First-principles data

## 4H-SiC (space group P63mc), F on C's site next to Ga on Si's site, 4H polytype, charge +1, spin 1/2, on the hexagonal site of Si and the quasi-cubic site of C, about C1 symmetry
PBEsol on HSE06 geometries results
remark: this charge is never the stable one
net spin on all the C atoms: 0.24 electrons
net spin on all the F atoms: 0.11 electrons
net spin on all the Ga atoms: 0.07 electrons
net spin on all the Si atoms: 0.58 electrons